DFT results

formula & space group & theory & result \\
\hline
TiCo$_2$Pt & P4/mmm & r2SCAN & Curie temp. 696 K; MFA critical temperature T$_c$ 930 K; Curie–Weiss temperature 930 K; bandwidth of spin-wave excitations 853 meV \\
ScTiCo$_4$ & F$\bar{4}$3m & r2SCAN & Im ε$_{inter}$ at ħω = 3 eV 18; Im ε$_{inter}$ at ħω = 5 eV 8.3 \\
Sr$_2$Ga$_7$Sn & P$\bar{4}$m2 & r2SCAN & spectral reflectance R(λ) at 450 nm 64 %; spectral reflectance R(λ) at 550 nm 58 %; spectral reflectance R(λ) at 633 nm 59 %; spectral reflectance R(λ) at 650 nm 59 % \\
Sc4Ga2O & I4/mmm & r2SCAN & Fermi-level DOS projected onto Sc 3d orbitals (per eV per Sc atom) 0.31; Fermi-level DOS projected onto Ga 4s orbitals (per eV per Ga atom) 0.006; Fermi-level DOS projected onto Ga 4p orbitals (per eV per Ga atom) 0.075; Fermi-level DOS projected onto O 2p orbitals (per eV per O atom) 0.009 \\
SrIr$_2$Ga$_9$ & P6/mmm & r2SCAN & ΔE$_f$ -0.4 eV atom⁻¹ \\
CaPtAl$_9$ & P6$_3$/mmc & r2SCAN & electronic density of states N(E$_F$) with SO coupling 0.29 per eV per atom; atomization energy per atom with SOC 3.95 eV atom⁻¹ \\
CaCo3Si4O12 & P1 & r²SCAN+U & m$_e$* 35.00 mₑ \\
trigonal intermetallic LaScCu₂Sn₂ & P-3m1 & r2SCAN & interband ε$_2$ averaged over 800–2500 nm 21 \\